Simulation summary

With evGW0@PBEsol, we obtain for neutral antisite Si on the Ge sublattice (Si_Ge) in Si5CGe4 (#82) (supercell of 40 atoms) a computed widest gap in the density of states around EF of 0.954 eV and a computed energy separation between the highest filled and lowest empty states of 0.954 eV. Calculations on Hg substituting for Au in Ca4AuBi3 (P4/mmm) (1 in 4) with DFT (PBEsol) yield a ΔE_sub of 0.22 eV. Calculations on the (001) surface of Pd4LaGe2 (#136) (thickness t = 3.9 Å) with DFT (PBEsol) yield a WF of 4.11 eV. With PET-OMat-S (machine-learned potential), we obtain for Rh replacing Ni (Rh_Ni) in β-nickel monoaluminide (on 1 of 16 sublattice sites) a ΔE_sub of -0.61 eV.